DFT results

monoclinic ZrO2 in P21/c, Te on O's site, charge +2, on the O site with 3 Zr at 2.05 to 2.16 Å / r2SCAN / atoms-in-molecules (AIM) charge of one oxygen atom 2.4 Å from the defect's center -1.28 e / mean QTAIM charge q(Zr) of 2 atoms 2.5 Å from the centre of the defect 2.49 e / atoms-in-molecules (AIM) charge of one oxygen atom 2.5 Å from the defect's center -1.27 e / atoms-in-molecules (AIM) charge of one zirconium atom 2.6 Å from the defect's center 2.60 e / atoms-in-molecules (AIM) charge of one oxygen atom 2.7 Å from the defect's center -1.37 e / mean QTAIM charge q(O) of 2 atoms 2.8 Å from the centre of the defect -1.31 e
monoclinic HfO2 in P21/c, Lu on Hf's site next to interstitial Li, charge 0 / r2SCAN / mean QTAIM charge q(O) of 3 atoms 3.3 Å from the centre of the defect -1.37 e / atoms-in-molecules (AIM) charge of one hafnium atom 3.3 Å from the defect's center 2.64 e / atoms-in-molecules (AIM) charge of one hafnium atom 3.6 Å from the defect's center 2.61 e / atoms-in-molecules (AIM) charge of one oxygen atom 3.9 Å from the defect's center -1.36 e / atoms-in-molecules (AIM) charge of one oxygen atom 4.8 Å from the defect's center -1.30 e / atoms-in-molecules (AIM) charge of one oxygen atom 5.2 Å from the defect's center -1.36 e
bare (111) surface of cubic bixbyite Y<sub>2</sub>O<sub>3</sub>, O atom (bonded to C, and to Y of the surface) of intact adsorbed HCOOH, adsorbate coverage of 0.52 per nm² / r²SCAN on r²SCAN+rVV10 geometries (remark: at best metastable, as a reacted form is lower) / Bader charge on O in the ground state -1.32 e / atoms-in-molecules (AIM) charge on O with the core vacancy present and its charge counted -0.73 e / Bader electron gain ΔN of the adsorbate in response to core ionization (overestimates the transferred charge) 0.27
rutile TiO<sub>2</sub>, interstitial H neighboring a Ga-on-Ti substitution (H<sub>i</sub>–Ga<sub>Ti</sub>), charge state 0 / r2SCAN / atoms-in-molecules (AIM) charge of one oxygen atom 2.8 Å from the defect's center -1.18 e / mean QTAIM charge q(Ti) of 2 atoms 2.9 Å from the centre of the defect 2.33 e / mean QTAIM charge q(O) of 2 atoms 3.0 Å from the centre of the defect -1.19 e / atoms-in-molecules (AIM) charge of one titanium atom 3.4 Å from the defect's center 2.35 e / atoms-in-molecules (AIM) charge of one oxygen atom 3.5 Å from the defect's center -1.18 e / atoms-in-molecules (AIM) charge of one titanium atom 3.8 Å from the defect's center 2.36 e
hydroxylated β-Ga2O3(010), with 5.8 terminal OH and 5.8 bridging OH per nm², O atom (in C4H10GaO3; bonded to 2 O; accepting an H bond from O) of the adsorbed product of the step O-GaEt2* + O3 → O-GaEt(CH2CH2-OOOH)* (earlier: GaEt3 binds at O-H and loses Et as C2H6), coverage 0.73 per nm² / r²SCAN on r²SCAN+rVV10 geometries (remark: the product may have lower forms) / Bader charge on O in the ground state -0.09 e
amorphous SiO2 with 4.1 OH per nm², surface O atom (bonded to Si, and to Ge of the adsorbate; 0.7 Å below the adsorbate-free surface's top heavy atom; one of 2 alike) beside the adsorbed product of the step O-H* + O-GeF3* → (O)2GeF2* + HF (earlier: GeF4 binds at O-H and loses F as HF), coverage 0.69 per nm² / r²SCAN on r²SCAN+rVV10 geometries (remark: one small patch, and a learned potential made the glass; the surface is metastable, as it has a lower form; the product may have lower forms) / Bader charge on O in the ground state -1.45 e / atoms-in-molecules (AIM) charge on O with the core vacancy present and its charge counted -0.81 e / CLS_max − CLS_min for O 1s over like atoms (initial state) 0.16 eV